Simulation summary

Within optB88-vdW on rev-vdW-DF2 geometries, an ordered monolayer of the sulfonic acid C6H6O3S (R-SO3H → RSO3* + ½ H2, R = phenyl) on pristine Pt(111) (molecules packed at 4.28 per nm², 2 to a cell) (remark: not checked against measurements; includes a rearrangement of the surface) is found to have a monolayer formation energy per molecule from the uncoated substrate and the vapor (negative values favorable) of -0.99 eV.

Within optB88-vdW on rev-vdW-DF2 geometries, an ordered monolayer of the alcohol C18H38O (R-OH → RO* + H*, R = octadecyl, H* on a surface anion) on clean (001) surface of monoclinic ZrO2 (molecules packed at 2.48 per nm², 2 to a cell) (remark: not checked against measurements; the surface may rebuild to a lower form) is found to have a monolayer formation energy per molecule from the uncoated substrate and the vapor (negative values favorable) of -4.02 eV.

An ordered monolayer of the phosphonic acid C11H26NO3P (R-PO(OH)2 → RPO3H* + H*, R = 11-aminoundecyl, H* on a surface anion) on bare GaN(10-10) surface (molecules packed at 3.04 per nm², 1 to a cell) was studied in rev-vdW-DF2 (remark: not checked against measurements; protons moved, so the layer isn't quite the equation's product), where its monolayer formation energy per molecule from the uncoated substrate and the vapor (negative values favorable) equals -6.02 eV and its reaction energy per unit area relative to the uncoated surface and gas-phase molecules (negative = favorable) equals -18.3 eV/nm².

An ordered monolayer of the carboxylic acid C12H22O2 (R-COOH → RCOO* + ½ H2, R = undec-10-enyl) on bare Ta(110) (5.21 molecules per nm², 2 per cell) was studied in r²SCAN+rVV10 on rev-vdW-DF2 geometries (remark: not checked against measurements; a carboxylate has bent over, and binds through its carbon too), where its monolayer formation energy per molecule from the uncoated substrate and the vapor (negative values favorable) equals -4.32 eV.

An ordered monolayer of C6H6O (R-OH → RO* + H*, R = phenyl, H* on a surface anion) on bare GeO2(110) in the rutile structure (molecules packed at 3.74 per nm², 2 to a cell) was studied in rev-vdW-DF2 (remark: not checked against measurements; sensitive to the slab's thickness), where its monolayer formation energy per molecule from the uncoated substrate and the vapor (negative values favorable) equals -1.49 eV and its reaction energy per unit area relative to the uncoated surface and gas-phase molecules (negative = favorable) equals -5.6 eV/nm².

Within BEEF-vdW on rev-vdW-DF2 geometries, an ordered monolayer of the sulfonic acid C12H26O3S (R-SO3H → RSO3* + ½ H2, R = dodecyl) on pristine Al(111) (molecules packed at 4.15 per nm², 2 to a cell) (remark: not checked against measurements; a thicker slab binds a little more weakly) is found to have a monolayer formation energy per molecule from the uncoated substrate and the vapor (negative values favorable) of -2.69 eV.

An ordered monolayer of the phosphonic acid C18H39O3P (R-PO(OH)2 → RPO3* + H2, R = octadecyl) on pristine Ru(0001) (molecules packed at 3.17 per nm², 1 to a cell) was studied in optB88-vdW on rev-vdW-DF2 geometries (remark: not checked against measurements), where its monolayer formation energy per molecule from the uncoated substrate and the vapor (negative values favorable) equals -3.94 eV.

An ordered monolayer of the carboxylic acid C7HF5O2 (R-COOH → RCOO* + H*, R = pentafluorophenyl, H* on a surface anion) on bare SnO2(110) in the rutile structure (molecules packed at 1.86 per nm², 2 to a cell) was studied in BEEF-vdW on rev-vdW-DF2 geometries (remark: not checked against measurements; sensitive to the slab's thickness), where its monolayer formation energy per molecule from the uncoated substrate and the vapor (negative values favorable) equals -2.50 eV.

An ordered monolayer of the sulfonic acid C18H38O3S (R-SO3H → RSO3* + ½ H2, R = octadecyl) on bare TiN(100) surface (molecules packed at 3.2 per nm², 2 to a cell) was studied in r²SCAN+rVV10 on rev-vdW-DF2 geometries (remark: not checked against measurements), where its monolayer formation energy per molecule from the uncoated substrate and the vapor (negative values favorable) equals -4.41 eV and its work function Φ of the uncoated substrate equals 2.79 eV.

Within BEEF-vdW on rev-vdW-DF2 geometries, an ordered monolayer of the thiol C10H5F17S (R-SH → RS* + ½ H2, R = 1H,1H,2H,2H-perfluorodecyl) on pristine Nb(110) (molecules packed at 2.61 per nm², 1 to a cell) (remark: not checked against measurements) is found to have a monolayer formation energy per molecule from the uncoated substrate and the vapor (negative values favorable) of -3.21 eV and a work function Φ of the uncoated substrate of 4.69 eV.

An ordered monolayer of the carboxylic acid C12H22O2 (R-COOH → RCOO* + H*, R = undec-10-enyl, H* on a surface anion) on bare (101) surface of anatase TiO2 (molecules packed at 3.45 per nm², 2 to a cell) was studied in optB88-vdW on rev-vdW-DF2 geometries (remark: not checked against measurements), where its monolayer formation energy per molecule from the uncoated substrate and the vapor (negative values favorable) equals -2.53 eV.

Within r²SCAN+rVV10 on rev-vdW-DF2 geometries, an ordered monolayer of the amine C8H19N (R-NH2 → RNH2*, R = octyl) on bare CoSi2(111), ending in a Si-Co-Si trilayer (molecules packed at 5.47 per nm², 2 to a cell) (remark: not checked against measurements; not every molecule is bonded to the surface) is found to have a monolayer formation energy per molecule from the uncoated substrate and the vapor (negative values favorable) of -1.07 eV.

An ordered monolayer of the alcohol C12H26O (R-OH → RO* + H*, R = dodecyl, H* on a surface anion) on bare RuO2(110) surface (molecules packed at 2.55 per nm², 1 to a cell) was studied in optB88-vdW on rev-vdW-DF2 geometries (remark: not checked against measurements; r2SCAN+rVV10's magnetism here may be an artefact; without spin, though the layer may be magnetic), where its monolayer formation energy per molecule from the uncoated substrate and the vapor (negative values favorable) equals -3.23 eV.

An ordered monolayer of the carboxylic acid C9H18O2 (R-COOH → RCOO* + ½ H2, R = octyl) on pristine Ni(111) (molecules packed at 5.5 per nm², 2 to a cell) was studied in optB88-vdW on rev-vdW-DF2 geometries (remark: not checked against measurements), where its monolayer formation energy per molecule from the uncoated substrate and the vapor (negative values favorable) equals -1.80 eV.

Within optB88-vdW on rev-vdW-DF2 geometries, an ordered monolayer of the carboxylic acid C8H8O2 (R-COOH → RCOO* + H*, R = benzyl, H* on a surface anion) on bare AlN(10-10) surface (molecules packed at 4.32 per nm², 2 to a cell) (remark: not checked against measurements) is found to have a monolayer formation energy per molecule from the uncoated substrate and the vapor (negative values favorable) of -4.65 eV.

An ordered monolayer of the carboxylic acid C7H6O2 (R-COOH → RCOO* + H*, R = phenyl, H* on a surface anion) on clean hexagonal La2O3(0001) (molecules packed at 3.74 per nm², 2 to a cell) was studied in r²SCAN+rVV10 on rev-vdW-DF2 geometries (remark: not checked against measurements; includes a rearrangement of the surface), where its monolayer formation energy per molecule from the uncoated substrate and the vapor (negative values favorable) equals -2.44 eV.